clean Mo(110) surface versus an a-TiO₂ surface with 4.1 OH groups per nm², initial uptake of MoCl5 after the inhibitor pyridine (100 Pa; a full layer wherever it stays), P_prec = 10 Pa by transition-state theory on optB88-vdW//r2SCAN+rVV10 (no better than guessing on published processes) (remark: r2SCAN+rVV10 missed its lab check on sticking probabilities; first steps on ideal surfaces, not a film's selectivity; one patch of a glass that a learned potential made; the limits are for a further step that takes 1 s or no time; this approach missed its lab check on selectivity; uptake on Mo(110) may be too high) → minimum log10 ratio of the uptake rate on Mo(110) to that on TiO₂ at 400 °C -6.5, minimum log10 ratio of the uptake rate on Mo(110) to that on TiO₂ at 550 °C -7.9, maximum log10 ratio of uptake rates, Mo(110) over TiO₂, at 400 °C (upper bound) 0.2, maximum log10 ratio of uptake rates, Mo(110) over TiO₂, at 550 °C (upper bound) 0.8